[HSE06] CsRb2As in No. 225: formation energy from the elements = -0.27 eV per atom
[PBEsol] Ag2GeSiS4 in No. 42: formation energy from the elements = -0.34 eV per atom
[r2SCAN+rVV10] Y2In2AlN5 in R-3m: formation energy from the elements = -1.00 eV per atom
[r2SCAN+D3(BJ)] CdHg3O4 in Pm: formation energy from the elements = -0.60 eV per atom